First-principles data

formula	system	theory	remark	magnitude of the difference between its faces' vacuum levels [eV]
freestanding (010)-oriented monoclinic Hf0.5Zr0.5O2 (P21/c) thin film with a thickness of 6 cation layers	Hf/Zr in alternate layers, double-sided adsorption, 2 NH3 per side, cell area 27 Å²	r2SCAN on r2SCAN+rVV10 geometries	not checked against measurements; sensitive to the arrangement of H	0.08
freestanding (110)-oriented monoclinic ZrO2 (P21/c) thin film with a thickness of 8 cation layers	3 NH3 adsorbed on each surface per 39 Å² cell	PBEsol on r2SCAN+rVV10 geometries	not checked against measurements; some molecules are loosely bound and turn easily; sensitive to the arrangement of H	0.00
isolated slab with 5 metal-atom layers built from bulk P42/nmc HfO2 in the (101) orientation	Miller indices referred to a 3.6 × 3.6 × 5.2 Å cell, 6 H2O adsorbed per 45 Å² surface cell on each side	r2SCAN on r2SCAN+rVV10 geometries	not checked against measurements; some molecules are loosely bound and turn easily; sensitive to the arrangement of H	0.01